Computed values

Sc3In2Al (space group P4/mmm)
functional: DFT-r2SCAN
density of states within about 0.4 eV of the Fermi level: 0.757 states/eV per atom